Calculations on CSi14Sn [P-42m] with GFN1-xTB (tight binding) yield a lowest zone-centre optic mode frequency (negative when imaginary) of 70.00 cm^-1.
With HSE06, we obtain for GeSi [P-6m2] (+2% strain along [11-20], no Poisson relaxation) (remark: doubtful: the step to a band edge, which was taken from another method's bands, may not hold here) a computed band gap of 0.83 eV. Experimentally, Si0.5Ge0.5 (alloy, amorphous) has an optical gap of 1.45 eV (film, hydrogenated a-Si,Ge:H, about 50 at.% Ge, glow discharge, Tauc plot).